First-principles data

amorphous In-Ga-Zn oxide (In:Ga:Zn = 3:1:2), O atom (bonded to 2 In and 2 Zn at 1.98 to 2.21 Å) (the higher in coupling of 2 such), defect-free, quenched sample 2 by r2SCAN (remark: such values missed their lab check; a learned potential made the glass; the sign means little, as η is near 1) => C_Q(¹⁷O) 1.99 MHz, electric field gradient asymmetry parameter 0.96
free pair of neutral helium and tin atoms, lowest electronic state found, classical scattering by the repulsive part of the potential, by centre-of-mass energy by scalar-relativistic MP2 (remark: not checked against measurements) => MTCS at 100 eV 1.78 Å², MTCS at 300 eV 0.875 Å², MTCS at 1000 eV 0.357 Å², MTCS at 3000 eV 0.132 Å²
AlRh in No. 221, 1/2[111̄](112) slip by LDA on r²SCAN geometries (remark: not checked against measurements) => generalized stacking fault energy (GSFE) at the end of the slip path, relaxed only normal to the fault plane 1570 mJ/m²
RuO₂I₂ → RuOI₂ + O (gas phase) by PBE0-D3(BJ)//ωB97X-D3(BJ) (remark: not checked against measurements; a ground state's spin is unsure) => 0 K bond dissociation energy 3.97 eV
the reaction Ni(CH2CHCH2)Cp(g) + AlI3(g) → NiAl(s) + 8/5 CpH(g) + 13/10 I2(g) + 2/5 HI(g) by rev-vdW-DF2 (remark: this method missed its lab check, putting depositions too far uphill) => electronic contribution to the reaction energy 1.21 eV, reaction free energy ΔG(T = 200 °C, p_i = 1 bar for each gas) 0.40 eV, reaction free energy ΔG(T = 300 °C, p_i = 1 bar for each gas) 0.24 eV, reaction free energy ΔG(T = 400 °C, p_i = 1 bar for each gas) 0.09 eV
amorphous indium gallium oxide with an atomic In:Ga ratio of 1:1, Ga atom (bonded to 4 O; 3.56 Å from the defect) at interstitial H (charge -1; as a hydroxyl; nearest metals In at 2.7 Å, In at 2.7 Å, Ga at 2.9 Å, In at 3.0 Å and In at 3.0 Å) by r2SCAN (remark: such values missed their lab check; a learned potential made the glass; metals trap two of the electrons, and in HSE06 such forms are almost never as stable as charge +1) => ⁷¹Ga QCC (C_Q) -15.4 MHz, electric field gradient asymmetry parameter 0.39
an O vacancy near the interface of amorphous HfO2 on amorphous InGaZnO4, 5.2 Å into the amorphous InGaZnO4 from interface 2, at a site bonded to 1 Ga + 2 In by HSE06 (remark: one site in one model; one charge is only metastable; the glass itself may hold the carrier; includes a wider rearrangement of the stack; not converged with the cell's size; a lower structure may be missing; this method missed its lab check; includes rebonding) => vertical defect level above the valence band edge of amorphous InGaZnO₄, charge state +1 to +2 1.50 eV, E(q = +2, geometry of q = +1) − E(q = +2, relaxed geometry) 2.07 eV, mass-weighted distortion ΔQ (+2/+1) 15.6 amu^½ Å
alpha-Al2O3 in R-3c, C on Al's site next to C on Al's site, in its lowest form at each charge by HSEsol (remark: the supercell may bias an open shell's anisotropy; not checked against measurements) => biaxial strain coefficient of the formation energy ((001) plane, tensile strain positive) in charge state +4, Fermi energy at the valence-band maximum 357 meV/%, strain sensitivity of the defect formation energy under [100] uniaxial tensile stress, signed minimum over orientations (q = +4, Fermi level at VBM) 104 meV/%, max ∂E_form/∂ε for [100] uniaxial stress, tension positive, maximum taken over orientations, charge state q = +4, ε_F = VBM 144 meV/%